1. CdHg5S4Te2 [#156], uniaxially strained by +2% along [11-20]: HISS calculated band gap 0.0 eV
2. KHI2 [#15]: r2SCAN+rVV10 hole mass (harmonic mean over directions) 0.753 m_e